Computed values

formula  space group  functional  remark  formation enthalpy [eV per atom]
monoclinic C2 Nb1 Ta1  Cm, no. 8  PBEsol  -  -0.7
WMo3O12  Pm  rVV10  -  -2.1
tetragonal Ba1 Ca1 O6 Sn2  P4mm, no. 99  MACE-MPA-0 (machine-learned potential)  -  -2.3
tetragonal Ba1 O6 Sn1 Zr2  P4/mmm, no. 123  PBEsol  -  -2.9
orthorhombic Nb1 P2 Ta1  Imm2, no. 44  PET-MAD-S 1.6 (machine-learned potential)  -  -1.1
PbSi4C5  R3m  SevenNet-l3i5 (machine-learned potential)  -  0.2
tetragonal Al2 Co2 Pt1  I4/mmm, no. 139  LDA  doubtful: it includes the strain energy of another functional's geometry  -0.5
tetragonal O6 Sr2 Ti1 Zr1  P4/mmm, no. 123  LDA  doubtful: it includes the strain energy of another functional's geometry  -3.6
monoclinic Al1 In1 N2  Pm, no. 6  PBE  doubtful: it includes the strain energy of another functional's geometry  -0.3
GeSi4C5  R3m  r2SCAN+D3(BJ)  -  -0.2
HfNbZr2S8  C222  PBE  -  -1.3
orthorhombic Ge3 Ta2 W1  Cmcm, no. 63  r2SCAN+D3(BJ)  doubtful: it includes the strain energy of another functional's geometry  0.3
tetragonal Ga2 Nb1 O8 Ta1  I$\bar{4}$m2, no. 119  MACE-MPA-0 (machine-learned potential)  -  -2.4
Pb2TeSe  Pmc21  r2SCAN+rVV10  doubtful: it includes the strain energy of another functional's geometry  -0.6
RhCd2  P4/mmm  PBEsol  -  -0.1
trigonal Hf1 N3 Ti1 Zr1  P3m1, no. 156  r2SCAN  -  -1.9
tetragonal tungsten trisulfide (WS$_3$)  P$\bar{4}$2$_1$m, no. 113  PBEsol  doubtful: it includes the strain energy of another functional's geometry  -0.1
monoclinic Hf1 Se4 Ta1  P2/m, no. 10  PBE+D3(BJ)  -  -1.0
cubic scandium dodecaboride  -  rSCAN  -  -0.2
monoclinic Si4 Ta2 Ti1 V1  P2/m, no. 10  PET-OMat-S (machine-learned potential)  -  -0.1
monoclinic Ga1 Li2 Sb1 Zn2  Pm, no. 6  r2SCAN+rVV10  doubtful: it includes the strain energy of another functional's geometry  -0.3
tetragonal O6 Pb1 Ru2 Sn1  P4/mmm, no. 123  LDA  -  -1.2
orthorhombic Al3 As2 Ga3 Sb4  Pmm2, no. 25  PET-OMat-S (machine-learned potential)  -  -0.2
Pb2HfTiO6  R3m  rev-vdW-DF2  doubtful: it includes the strain energy of another functional's geometry  -2.6
orthorhombic Ag1 Au1 Ta2  Pmmm, no. 47  PBE  -  0.2
Sn2C3Si3  Cm  r2SCAN  -  0.5
orthorhombic Ag2 Ga1 In1 Te4  Aem2, no. 39  SevenNet-l3i5 (machine-learned potential)  -  -0.3
cubic Bi1 Cd1 Li1  F$\bar{4}$3m, no. 216  vdW-DF-cx  -  -0.2
cubic Br3 In6 N1  Fm$\bar{3}$m, no. 225  revTPSS  doubtful: it includes the strain energy of another functional's geometry  0.2
Li2AuAgCd4  R3m  PET-OMAD-S (machine-learned potential)  -  -0.2
rhombohedral Ga6 O1  R$\bar{3}$m, no. 166  LDA  -  -0.3
trigonal S3 Se4 Te1 Tl8  P3m1, no. 156  LDA  doubtful: it includes the strain energy of another functional's geometry  -0.1